First-principles data

Crystal, Symmetry, Case, Functional, Result
Ba2Ti2Co2As4O, I4/mmm, -, PBE, net magnetization 0.11 Bohr magnetons per atom
TaGeSi, I4mm, +2% [110] uniaxial strain, PBE, DOS at EF 0.289 states/eV per atom; average electron speed at the Fermi level 7.643 10⁵ m/s; strain energy 6.470 meV atom⁻¹; stress along the uniaxial loading direction (positive for tension) 6.635 GPa
La3Ge2N3O4, I-4m2, -, LAK, hole conductivity effective mass (directional harmonic mean) 1.139 m_e
ordered PtSi0.25Sn0.75, Pm, -, r2SCAN, formation energy -0.54 eV/atom
LiBiSn2O6, R3, under 4 GPa pressure, PBE, CBM effective mass 0.95 m_e
ordered Ta0.5Nb0.5ZrSi2, Pmmm, -, PBE, calculated energy gap 0.00 eV
Pt7PdGeSi7, Pm, -, rSCAN, density of states within about 0.4 eV of the Fermi energy 0.257 states/eV per atom
Au2CuSn3, C2/m, -3.6% biaxial strain in the (100) plane, PBEsol, V/N 20.4 Å³ per atom